Simulation summary

TiSi3C4 in Cm | HSE | effective mass of electrons 0.51 m_e
PbGe3Si in Imm2, uniaxial strain ε = +1.5% along [010] | GGA-PBEsol | lowest optical-branch frequency at the BZ center (negative for an imaginary mode) 29.62 cm-1
Hf2CoN in Cmcm, uniaxial strain ε = -0.8% along [010] | HSE | computed energy gap 0.00 eV
KCaBr3 in Cmcm | vdW-DF-C09 | formation enthalpy -2.39 eV atom⁻¹
Co4Zn in I4/m, under an applied pressure of 16 GPa | PET-OMat-S (machine-learned potential) (remark: without LO-TO splitting) | ω_max(Γ) 309 cm-1
K2NaLiCu4Se4 in C2/m | r2SCAN+D3(BJ) | volume per atom 20.4 A^3/atom
WNb5 in Cmmm | r²SCAN | N(E) within ~0.2 eV of EF 1.166 states/eV per atom
Hf3Nb5Ru4 in I4/mmm, uniaxial strain ε = -1% along [001] | vdW-DF | N(E) within ~0.4 eV of EF 0.838 states/eV per atom
NbTiMo4 in Cmm2 | PET-OMAD-S (machine-learned potential) | K0 207 GPa
BaNiCu2 in R-3m | HSE12s+SOC | N(E) within ~0.2 eV of EF 0.392 states/eV per atom | average Fermi velocity 5.667 10⁵ m/s
SrSnV2O8 in P-3m1, biaxially strained by -3% in the (11-20) plane | GGA-PBEsol | strain energy per atom 10.21 meV atom⁻¹ | ⟨σ∥⟩ (tension positive) -3.583 GPa
MgCd2ZnO4 in R3m | PBE0+SOC | computed min. direct gap 2.159 eV
Mg4SnSb in P4/mmm | GGA-PBEsol | free-carrier plasma energy averaged over all directions 4.870 eV | unscreened plasma energy in the basal plane 4.865 eV | c-axis unscreened plasma energy 4.881 eV | ρ0λ averaged over transport directions 16.11 10⁻¹⁶ Ω m² | ρ0λ within the basal plane 16.04 10⁻¹⁶ Ω m² | (ρλ)_c 16.26 10⁻¹⁶ Ω m²
Hf4N2AsTe in P-6m2 | SevenNet-l3i5 (machine-learned potential) | K0 156 GPa
AgCuHgSnTe4 in I-4, under an applied pressure of 8 GPa | HSE | volume per atom 28.2 A^3/atom
Sn5SSe3Te in R3m | r²SCAN (remark: doubtful: the gap is so narrow that the bands may be inverted) | effective mass of electrons 0.15 m_e
InAl2NAs2 in I-4m2, +3% biaxial strain in the (001) plane | DFT-LDA | computed energy gap 0.00 eV
Cd3SeTe2 in P3m1 | sX-LDA | computed min. direct gap 0.803 eV
ZrTi2ZnIn2 in I4/mmm | HSE03 | N(E) within ~0.4 eV of EF 0.677 states/eV per atom | excess enthalpy over a mechanical mixture of P4/mmm Zr3ZnIn2 and P4/mmm Ti3ZnIn2 8.593 meV atom⁻¹
Na2LiVS2Se2 in P2 | r2SCAN+D3(BJ)-ATM (remark: doubtful) | hole effective mass (harmonic mean over directions) 2.835 m_e
TlLaHgBr6 in P312, under an applied pressure of 1 GPa | DFT-LDA (remark: without LO-TO splitting) | ω_max(Γ) 173 cm-1
Mg2La2Pd in I4/mmm | OFR2 | N(E) within ~0.2 eV of EF 0.884 states/eV per atom
K2ThSnSe2S2 in P2/m | rev-vdW-DF2 | formation enthalpy -1.41 eV atom⁻¹
Al2InP3 in P6322, -3.6% biaxial strain in the (10-10) plane | HSE | computed energy gap 0.00 eV
RbNaLi2Te2 in P4mm | TASK | effective mass of electrons 0.36 m_e
Ru2Al3 in I4/mmm | GGA-PBEsol | N(E) within ~0.2 eV of EF 0.280 states/eV per atom
KBi2NbO6 in C2/m | HSE | crystallographic density Dx 6.583 g/cc | mean nearest-neighbour distance 2.077 Å | a-axis lattice constant 12.71 Å | b lattice parameter 5.636 Å | lattice angle β of the conventional cell 108.2 deg | d_avg (Bi site to first-shell neighbours) 2.503 Å
CsRb3Te2 in P-4m2 | GGA-PBEsol | Debye temperature from elastic constants 109.2 K
CsAgSe in P4/nmm | r²SCAN | lowest optical-branch frequency at the BZ center (negative for an imaginary mode) 29.51 cm-1
Ti2SnN in R-3m | GGA-PBEsol (remark: without LO-TO splitting) | ω_max(Γ) 609 cm-1
Ta2WAl in Fm-3m | r²SCAN | volume per atom 16.8 A^3/atom
V2Cr3 in I4/mmm, (110) in-plane biaxial strain of +1%, no out-of-plane cell relaxation | r²SCAN | mean nearest-neighbour distance 2.478 Å | shortest Cr–neighbor distance in the first coordination shell 2.445 Å | largest Cr–ligand distance in the first coordination shell 2.557 Å